| Formula | Space group | Case | Theory | Remark | Result |
|---|---|---|---|---|---|
| Mo monovacancy in a freestanding 2H-phase MoSe₂ monolayer | - | - | rev-vdW-DF2 | - | lowest-energy charge state for a mid-gap Fermi level 0.00 e |
| methylated a-SiO₂ representing SiOCH, with surface densities of 2.8 nm⁻² for Si-CH₃ and 1.4 nm⁻² for OH | - | tetrakis(dimethylamido)hafnium adsorbed, 1.45 nm² supercell | transition-state theory on HSE06-D3(BJ)//r²SCAN+rVV10 | not checked against measurements; one patch of a glass that a learned potential made; the slab may have a lower form | Arrhenius activation energy of molecular desorption at 250 °C 1.07 eV; log10(k_des/s⁻¹) for molecular desorption at 150 °C 9.4; log10(k_des/s⁻¹) for molecular desorption at 250 °C 11.9 |
| polar orthorhombic (Pca21) Hf0.5Zr0.5O2 with Lu on 3.12% of the cation sites and Ta on 3.12% of the cation sites | - | stress-free, one quasi-random Hf15Zr15LuTaO64 cell, uniform polarization reversal with oxygen crossing the cation planes, through Pbcm | r²SCAN+rVV10 | this method missed its lab check; real films switch at far lower fields | intrinsic coercive field from max. dE/dP along the path, forward switching 16.0 MV/cm; intrinsic coercive field from the maximum slope of the switching path, backward 16.1 MV/cm |
| Mo(110) with 0.9 I per nm² on its terrace | - | etch step *Mo + *I → MoI(g) (the Mo is an adatom, and takes I from the terrace), 1.12 nm² cell | RPBE//r²SCAN+rVV10 | not checked against measurements; the open-shell product is less sure | E_rxn to the isolated products 5.04 eV; energy change on desorption of the gaseous product 4.87 eV |
| amorphous In-Ga-Zn-O (In:Ga:Zn = 1:1:4) | - | Zn atom (neighbours O at 1.92, 2.04, 2.08 and 2.11 Å; nearest metal Zn at 2.76 Å; 1.85 Å from the defect) at an O vacancy (charge +1; the missing O was bonded to 4 Zn; nearest metals Zn at 1.8 Å, Zn at 1.9 Å, Zn at 2.0 Å, Zn at 3.0 Å and Zn at 3.3 Å) | r2SCAN meta-GGA | not checked against measurements; a learned potential made the glass; it may ionize in a larger cell; the isotropic part lacks core polarization; this form is never the stable one in HSE06 | isotropic ⁶⁷Zn hyperfine coupling constant 25.4 MHz; principal value of A(⁶⁷Zn) with the smallest magnitude 21.8 MHz; zinc-67 principal hyperfine parameter A of intermediate magnitude 24.7 MHz; largest-magnitude principal value of the ⁶⁷Zn hyperfine tensor 29.7 MHz |
| PhEt adsorbed on Ru(10-11) | - | PhEt: ethylbenzene | rev-vdW-DF2 | this method missed its lab check on binding energies | ΔG of adsorption at 200 °C and a pressure of 10 Pa, harmonic adsorbate model -1.45 eV; ΔG of adsorption at 300 °C and a pressure of 10 Pa, harmonic adsorbate model -1.14 eV; ΔG of adsorption at 400 °C and a pressure of 10 Pa, harmonic adsorbate model -0.85 eV |
| Na + Rb system (two neutral atoms in free space) | - | lowest-lying state found, taken as positive with the positive pole at Rb | scalar-relativistic r²SCAN | - | dipole at 3 Å internuclear separation 3.32 D |
| hydroxylated monoclinic ZrO₂(1̄11) surface with a bridging OH density of 4.5 nm⁻² | - | reaction O-H* + Hf(NEtMe)4 → O-Hf(NEtMe)3* + HNEtMe (first ligand exchange), 1.33 nm² surface cell | r²SCAN+rVV10 | - | formed Hf-O bond length in the final state (FS) 2.27 Å |
| polar Pca2₁ ZrO₂ with cation-site Ga and anion-site F fractions of 12.5% and 6.25% respectively | - | zero external stress, one Zr₂₈Ga₄O₆₀F₄ SQS supercell, one domain, index 1 for the long axis and 3 for the polar axis, pointing along P relative to fluorite | DFT-LDA | not checked against measurements; uncertain, as one strain is very soft | 31 component of the piezoelectric strain tensor d -2.1 pm/V; 32 component of the piezoelectric strain tensor d -6.9 pm/V; 15 component of the piezoelectric strain tensor d -1.6 pm/V; 24 component of the piezoelectric strain tensor d 13.3 pm/V |
| Br₂ adsorbed on the hydroxylated (0001) surface of α-Al₂O₃, with 15.3 bridging OH groups per nm² | - | intact molecule, surface coverage 0.73 nm^-2 | rev-vdW-DF2//r²SCAN+rVV10 | not checked against measurements | E_ads (negative for stable adsorption) -0.75 eV |
| InGaZnO4 | P2/m | W on In's site next to a vacancy of In, with its cations ordered, in its lowest form at each charge | HSE06 hybrid DFT | not checked against measurements | lowest principal elastic dipole moment at charge 0 (positive sign: defect expands the lattice) -6.8 eV; middle principal value of the elastic dipole tensor P_ij at q = 0 (positive = expands the crystal) -3.7 eV; elastic dipole tensor, max. principal value (q = 0, > 0 for expansion) 6.6 eV |
| CHOH* dissociation to COH* + H* on the (110) face of the γ phase of TiAl, Al-terminated | - | - | harmonic transition-state theory on optB88-vdW//rev-vdW-DF2 | the same calculation in rev-vdW-DF2 missed its lab check on barriers | decadic logarithm of the forward rate coefficient in s⁻¹ at 200 °C 10.7; decadic logarithm of the forward rate coefficient in s⁻¹ at 300 °C 11.2; decadic logarithm of the forward rate coefficient in s⁻¹ at 400 °C 11.5; log10(k_rev/s⁻¹) at 300 °C, per site at unit coverages 5.3 |